DFT results

reduced-density amorphous InGaZnO4 (ρ = 5.24 g cm⁻³), O atom (bonded to 2 Ga and 1 Zn at 1.83 to 2.04 Å), undefected host, quenched structure no. 6 by HSE06 on r2SCAN geometries (remark: such values missed their lab check; a learned potential made the glass) => C_Q(¹⁷O) 5.37 MHz